DFT results

* monoclinic SnCdSbP (Cc), temperature: 300, mass of: P, mass: 121.8: Boltzmann equation in the hybrid HSE06, with P's mass set to 121.8 κC/(κP + κC) at T = 300 K (phonon BTE, HSE06, mass substitution on one element) 1.00 %, proportion of heat-carrying phonon scattering due to 4-phonon interactions at 300 K (Peierls-Boltzmann equation, HSE06 hybrid functional, one element assigned a different mass) 11.0 %, phonon mean free path at 50% cumulative lattice thermal conductivity at 300 K (BTE, HSE06, one element's mass changed) 214.6 nm, κ_lat(300 K) along the a axis from the BTE with HSE06 force constants and mass substitution on one element 6.89 W/(m·K), lattice thermal conductivity along the b axis at 300 K from the Boltzmann transport equation in HSE06 with the atomic mass of one element changed 6.56 W/(m·K), HSE06 phonon thermal conductivity in the c direction at 300 K from the Boltzmann transport equation with the mass of one atomic species changed 7.25 W/(m·K)
* tetragonal Al2MgSiN4 (I-42m): a model fitted to full electron-phonon transport (PBEsol, on bands fitted to HSE06's) optimised power factor S²σ for hole doping (directional mean, model calibrated on full matrix elements) 26 μW/(cm K²)